DFT results

At the HSE06 + transition-state theory with a kT/h prefactor level, an O vacancy near the interface of nitrided SiO2 on Si(001) (1.2 Å into the amorphous SiO2 from interface 1, total charge 0, reaction: Si-Si + H2 → Si-H + H-Si) (remark: one path at one site in one model; not checked against measurements) shows a log10(kf/s⁻¹) with zero-point energy correction at 125 °C of -17.8, a log10(kf/s⁻¹) with zero-point energy correction at 400 °C of -5.0, a log10(k_rev/s⁻¹) with zero-point energy correction at 125 °C of -13.4 and a log10(k_rev/s⁻¹) with zero-point energy correction at 400 °C of -2.4.